DFT results

compound & space group & system & theory & remark & result & experiment \\
\hline
FeCo2Ni & P4mm & - & PBE & - & enthalpy of formation -0.01 eV per atom & - \\
Sr2HfTiO6 & Amm2 & -1.5% biaxial strain in the (001) plane & PBEsol & - & strain energy per atom 6.002 meV per atom; average in-plane stress (tensile positive) -5.019 GPa & - \\
Pb2ZrTiO6 & Amm2 & -2.25% biaxial strain in the (001) plane, other dimensions held & PBE & doubtful & electron band mass 0.33 m_e & - \\
La2NiHfO6 & P4/mmm, no. 123 & - & PBE & - & net spin moment 0.00 μB per atom & - \\
VO2(R) & - & - & HSEsol & - & maximum site-projected spin moment 0.828 Bohr magnetons & - \\
W2STe3 & P3m1, no. 156 & - & rev-vdW-DF2 & - & theoretical density 9.285 g/cm^3; average nearest-neighbor distance ⟨dNN⟩ 2.637 Å; a-axis length 3.438 Å; c-axis length 13.67 Å; mean distance d_avg of the 6 nearest atoms from the W site 2.661 Å & - \\
Zn3HgTe4 & P63mc, no. 186 & - & PBEsol & - & bulk modulus B 48 GPa & - \\
V2TaWC4 & C2/m, no. 12 & - & PBEsol & - & enthalpy of formation -0.38 eV per atom & - \\
ZnCdCl4 & - & 2D form & r²SCAN & - & EA 3.26 eV & - \\
CdTe & P63mc & - & PBEsol & - & theoretical direct gap Eg,dir 0.687 eV & CdTe (F-43m): band gap = 1.44 eV (298 K) \\
Co3Ni2Si10 & R-3m, no. 166 & -1.6% biaxial strain in the (11-20) plane & PBE & - & cell volume per atom 12.7 Å³/atom & - \\
YSc2AlN4 & P2/m, no. 10 & -1.5% uniaxial strain along [010] & PET-OMAD-S (machine-learned potential) & - & strain energy per atom 2.636 meV per atom; axial stress under uniaxial loading (tensile positive) -5.133 GPa & - \\
Cd4Se3S & P-43m, no. 215 & +1% biaxial strain in the (001) plane & PBEsol & - & theoretical VBM–CBM gap 0.39 eV & - \\
VFe3P4O16 & Pm & - & PBE+U & - & a-axis length 4.890 Å; b 5.902 Å; c-axis length 10.00 Å; interaxial angle β in the conventional cell 90.10 deg & - \\
Zr2NbN3 & I4/mmm & +1.5% uniaxial strain along [001] & PBE & - & cell volume per atom 11.8 Å³/atom & - \\
Pt3Fe & P4/mmm, no. 123 & +2.4% biaxial strain in the (001) plane & LDA (VWN) & - & N(E) within ~0.4 eV of EF 1.014 states/eV per atom; maximum site-projected spin moment 3.276 Bohr magnetons & unstrained Pt3Fe (Pm-3m): ordered moment = 3.3 μB (for Fe) \\